First-principles data

With r2SCAN+rVV10//rev-vdW-DF2, we obtain for the elementary step CH$_{3}$CH(CH$_{3}$)OH* → CH$_{3}$C(CH$_{3}$)OH* + H* on C$_{6}$H$_{6}$-covered Mo(110) with 1.7 preadsorbed C$_{6}$H$_{6}$ per nm² (1.75 nm² cell) (remark: the same calculation in rev-vdW-DF2 missed its lab check on clean surfaces' barriers; the clean surface's cell may differ in width) a ΔE$_{a}$,app (covered − clean), with gas-phase reference states of 0.31 eV.